Calculated properties

an O vacancy near the interface of amorphous SiO2 on amorphous InGaZnO4 (model 2), 3.0 Å into the amorphous SiO2 from interface 2, at a site bonded to 2 Si / DFT-r2SCAN (remark: one site in one model; shallow levels aren't counted) / stable charge q between the valence and conduction band edges of a-InGaZnO4 2 e